Calculated properties

DFT-PBEsol gives lanthanum lutetium oxide (space group P3m1) (-1.5% [112̄0] uniaxial strain) a static permittivity of 21.1. Experimentally, unstrained LaLuO3 (perovskite, Pnma) has a static permittivity of 22 (single crystal).